Calculated properties

| formula | symmetry | system | theory | remark | result |
|---|---|---|---|---|---|
| cubic YRhPdIn | F-43m, #216 | - | DFT-HSE06 | - | lowest optical-branch frequency at the BZ center (negative for an imaginary mode) 93.97 1/cm |
| tetragonal PdAuZn | I4mm, #107 | (001) in-plane biaxial strain of +2.25%, no out-of-plane cell relaxation | r2SCAN+SOC | - | density of electronic states g(E) within roughly 0.2 eV on either side of the Fermi level 0.313 states/eV per atom; mean carrier speed at the Fermi energy 8.456 10⁵ m/s |
| triclinic SnPbSe4O12 | P-1, #2 | - | PBEsol+D3(BJ) | - | volume 15.0 Å³ per atom |
| rhombohedral Na2YInI6 | R3, #146 | - | DFT-PBEsol | doubtful | mh* (harmonic average over directions) 2.654 m0 |